hexagonal In2Sb (No. 194) was studied in DFT (PBEsol), where its lowest optical-branch frequency at the BZ center (negative for an imaginary mode) equals 21.63 1/cm.
Within SevenNet-0 (machine-learned potential), CuAl2-type FeGe2 ((110) in-plane biaxial strain of +0.8%) is found to have a lowest optical-branch frequency at the BZ center (negative for an imaginary mode) of -59.09 1/cm.
tetragonal Ni2C (No. 140) was studied in HSE06 hybrid DFT (remark: doubtful), where its lowest optical-branch frequency at the BZ center (negative for an imaginary mode) equals 39.03 1/cm.
Within DFT (PBEsol), tetragonal SrCuPF (No. 129) is found to have a lowest optical-branch frequency at the BZ center (negative for an imaginary mode) of 89.95 1/cm.
Zn3Pt6CoNi2 (C2/m) was studied in MACE-MPA-0 (machine-learned potential), where its lowest optical-branch frequency at the BZ center (negative for an imaginary mode) equals 34.05 1/cm.
trigonal NbMoSSe3 (No. 156) was studied in r²SCAN+D3(BJ), where its lowest optical-branch frequency at the BZ center (negative for an imaginary mode) equals 24.28 1/cm.
D03-ordered Fe3Al ((111) in-plane biaxial strain of +1.2%) was studied in MEAM (force field), where its lowest optical-branch frequency at the BZ center (negative for an imaginary mode) equals 222.3 1/cm.
Within PET-OMat-S+D3(BJ) (machine-learned potential), HfZrNiS4 (Cm) is found to have a lowest optical-branch frequency at the BZ center (negative for an imaginary mode) of 97.02 1/cm.
orthorhombic SiH3I (No. 31) (at 4.5 gigapascals) was studied in DFT-LDA, where its lowest optical-branch frequency at the BZ center (negative for an imaginary mode) equals 69.28 1/cm.
Within HSE06 hybrid DFT, orthorhombic CsHg2 (No. 74) (remark: doubtful: it relaxed to a cell whose proportions differ from the given one's by over 8%) is found to have a lowest optical-branch frequency at the BZ center (negative for an imaginary mode) of 12.17 1/cm.
Within HISS, La4Hg3Zn (P4/mmm) (at 8 GPa) is found to have a lowest optical-branch frequency at the BZ center (negative for an imaginary mode) of 44.35 1/cm.
monoclinic Cu2SbPS8 (No. 5) was studied in r²SCAN+D3(BJ), where its lowest optical-branch frequency at the BZ center (negative for an imaginary mode) equals 54.33 1/cm.
Within DFT-LDA, tetragonal CaAg2Zn2 (No. 139) is found to have a lowest optical-branch frequency at the BZ center (negative for an imaginary mode) of 102.6 1/cm.
Within SevenNet-l3i5 (machine-learned potential), RbKTl2Cu4Te4 (C2/m) is found to have a lowest optical-branch frequency at the BZ center (negative for an imaginary mode) of 20.95 1/cm.
orthorhombic LaYS3 (No. 63) was studied in r2SCAN meta-GGA, where its lowest optical-branch frequency at the BZ center (negative for an imaginary mode) equals 68.87 1/cm, its average electronic part of the relative permittivity equals 6.439 and its long-wavelength refractive index n_∞ averaged over polarisation directions equals 2.538.
Within DFT (PBEsol), rhombohedral Sn7S3Se4 (No. 160) is found to have a lowest optical-branch frequency at the BZ center (negative for an imaginary mode) of 20.55 1/cm.